rev-vdW-DF2 gives the band of the Si-H stretch of SiH bonded to three Si (the higher in wavenumber of 2 such; 2 modes per cell) at the reacting site after the step Si-H* + Hf(NEtMe)4 → Si-Hf(NEtMe)3* + HNEtMe on Si(111), with one H on each top Si atom (1.2 nm² cell) (remark: not checked against measurements; the product may have lower forms) a surface-normal component of the infrared intensity per cell of 18 km/mol.
rev-vdW-DF2 predicts that the band of the Mo-C stretch of C bonded to Mo and O (mixed with the skeletal bend at C bonded to Mo and O; the higher in wavenumber of 2 such; one mode per cell) at the reacting site after the step Mo(CO)6 → Mo(CO)5* + CO on hydroxylated (101) face of α-cristobalite SiO2 with 4.9 OH nm⁻² present as single silanols (1.6 nm² supercell) (remark: not checked against measurements; the product may have lower forms) has a surface-normal component of the infrared intensity per cell of 0.1 km/mol.